Ti₂NiCoO₆ in R3 was studied in rigid-ion Morse (force field) (remark: not the ground state), where its mean atomic volume equals 10 Å³/atom.